{"compound": "BiIn4Sb3", "space_group": "P-43m, #215", "method": "DFT-LDA", "excess enthalpy over a mechanical mixture of F-43m InSb and F-43m InBi [meV/atom]": 4.019, "highest zone-center phonon frequency of the computed cell [1/cm]": 176.8}